* cubic Y2O3 (Ia-3), Ge_Y–Al_Y pair, charge -1, on the Y site with 6 O at 2.25 to 2.33 Å and the Y site with 6 O at 2.28 Å, atom: Ge with 3 O at 1.90 to 2.04 Å, part of the defect: PBEsol ΔSCF on r2SCAN geometries (remark: such values missed their lab check) Ge 2p core-level shift with respect to Ge_Y in the +1 charge state -1.83 eV
* pseudomorphic Si0.5Ge0.5 layer on the Si(001) substrate, Ge atom (bonded to 2 Si at 2.41 to 2.53 Å and 1 Ge at 2.45 Å; 2.1 Å from the defect's centre; 6.3 Å into the Si0.5Ge0.5 from the interface) at a Ge vacancy (charge 0; 7.8 Å into the Si0.5Ge0.5 from the interface) in a stack: PBEsol ΔSCF on HSE06 geometries (remark: atoms' shifts narrowly missed their lab check; one small model of the interface) Ge 2p XPS peak shift towards higher binding energy from the mean peak position inside defect-free Si0.5Ge0.5 -0.26 eV, initial-state term of the Ge 2p XPS chemical shift, measured from the mean peak position within the Si0.5Ge0.5 layer of the defect-free model 0.03 eV, Ge 2p final-state shift vs. the average peak position in the interior of the pristine Si0.5Ge0.5 -0.29 eV
* (001)Ge/GeO2 structure, Ge atom (bonded to 4 Ge at 2.45 to 2.46 Å; 8.4 Å into the Ge from the interface) in a stack: r2SCAN ΔSCF on HSE06 geometries (remark: atoms' shifts narrowly missed their lab check; one small model of the interface) Ge 2p chemical shift from the average binding energy in the bulk-like region of the elemental Ge 0.00 eV